Simulation summary

r2SCAN+rVV10 run on free-standing (001) slab of monoclinic (P21/c) HfO2 with 6 cation layers, 2×1 cell, bare, 2 Dy_Hf + 1 V_O per 53 Å² cell, dopants in the second cation layer (remark: not checked against measurements; includes a lasting rearrangement of the host) finished: effective coordination number averaged over Dy sites = 6.2, average bond length around dysprosium = 2.266 Å, average Bader charge on the dysprosium atoms = 2.08 e, shortest Dy–Dy distance = 3.44 Å, shortest Dy–V_O distance = 2.74 Å, average change in bond vectors far from the dopants = 0.06 Å